{"formula": "Al3Fe7", "sg": "C2/m, no. 12", "xc": "r²SCAN", "ΔE_f [eV per atom]": -0.2}
{"formula": "Mn2ZnF6", "sg": "Pnnm, no. 58", "xc": "r2SCAN+U", "ΔE_f [eV per atom]": -2.8}
{"formula": "Pd8V2Mg", "sg": "C2/m, no. 12", "xc": "r²SCAN", "ΔE_f [eV per atom]": -0.3}
{"formula": "ReHg3F6", "sg": "C2/m, no. 12", "xc": "r2SCAN+rVV10", "ΔE_f [eV per atom]": -1.7}
{"formula": "Sn4SI6", "sg": "C2/m, no. 12", "xc": "r2SCAN+rVV10", "ΔE_f [eV per atom]": -0.5}
{"formula": "Ag3Br4", "sg": "I41/amd, no. 141", "xc": "r2SCAN+rVV10", "ΔE_f [eV per atom]": -0.4}
{"formula": "NH4Ge3O8B", "sg": "P-1, no. 2", "xc": "r²SCAN", "ΔE_f [eV per atom]": -1.5}
{"formula": "Zn3Sr2", "sg": "Immm, no. 71", "xc": "r²SCAN", "ΔE_f [eV per atom]": -0.2}
{"formula": "Np2Se5", "sg": "P42/nmc, no. 137", "xc": "r²SCAN", "ΔE_f [eV per atom]": -1.4}
{"formula": "Al2ZnLa3", "sg": "P-3m1, no. 164", "xc": "r²SCAN", "ΔE_f [eV per atom]": -0.4}
{"formula": "RuAcLiH6", "sg": "P-6m2, no. 187", "xc": "r²SCAN", "ΔE_f [eV per atom]": -0.5}
{"formula": "Sr2CaB2O6", "sg": "C2/m, no. 12", "xc": "r²SCAN", "ΔE_f [eV per atom]": -3.1}
{"formula": "Co2Y3Ge7", "sg": "Cmmm, no. 65", "xc": "r²SCAN", "ΔE_f [eV per atom]": -0.6}
{"formula": "C12H9Cl5FeN3P3", "sg": "P21/m, no. 11", "xc": "r2SCAN+rVV10", "ΔE_f [eV per atom]": -0.1}
{"formula": "Sc2VCo3", "sg": "P63/mmc", "xc": "r²SCAN", "ΔE_f [eV per atom]": -0.2}
{"formula": "Ca6InAl2", "sg": "Immm", "xc": "r²SCAN", "ΔE_f [eV per atom]": -0.3}
{"formula": "ScGaI", "sg": "P-3m1", "xc": "r2SCAN+rVV10", "ΔE_f [eV per atom]": -1.0}
{"formula": "NbPaK2O6", "sg": "P4mm, no. 99", "xc": "r²SCAN", "ΔE_f [eV per atom]": -3.1}
{"formula": "Fe2IrBr8", "sg": "Cm", "xc": "r2SCAN+U+rVV10", "ΔE_f [eV per atom]": -0.5}
{"formula": "Hg2Rb2Te2Se", "sg": "C2/m, no. 12", "xc": "r2SCAN+rVV10", "ΔE_f [eV per atom]": -0.7}
{"formula": "Mn2GdRaO5", "sg": "P4/mmm, no. 123", "xc": "r2SCAN+U", "ΔE_f [eV per atom]": -2.8}
{"formula": "ScMg2Pd", "sg": "Cmcm", "xc": "r²SCAN", "ΔE_f [eV per atom]": -0.5}
{"formula": "Rb2CuClF3", "sg": "Aea2", "xc": "r²SCAN", "ΔE_f [eV per atom]": -2.3}
{"formula": "CoEuGe3", "sg": "I4mm, no. 107", "xc": "r²SCAN", "ΔE_f [eV per atom]": -0.4}